Computed values

low-cristobalite SiO2(101) (single-silanol coverage: 4.9 nm⁻²), band of the Si-O stretch of O bonded to Mo and Si (mixed with the Mo-O stretch of O bonded to Mo and Si; one mode per cell) at the reacting site after the step O-Mo(NMe2)3* → O-MoH(NMe2)2* + MeN=CH2 (earlier: Mo(NMe2)4 binds at O-H and loses NMe2 as HNMe2), simulation cell of 1.6 nm²; rev-vdW-DF2 (remark: the product may have lower forms); mean bond distance of the stretching bonds: 1.623 Å